Formula, System, Functional, Remark, E_m(Au_Cu–V_Cu) along [-101] [eV], E_m(Au_Cu–V_Cu) along [1-21] [eV]
diffusive transport of gold along the Cu(111)/TiN(111) coincidence interface (TiN terminated by Ti), "4:3 lattice match, 30° rotation, strains of -2.4% and -2.4% in TiN", RPBE, the same calculation in r2SCAN missed its lab check; an idealized interface, 0.60, 0.60